optB88-vdW//r²SCAN+rVV10 predicts that butanethiol adsorbed on OH- and H-passivated Si(100)-(2×1) with one of each on every dimer and the OH groups lined up on a single side of the row (1.18 nm² supercell) (remark: not checked against measurements) has a molecular E_ads, negative for exothermic adsorption of -0.78 eV.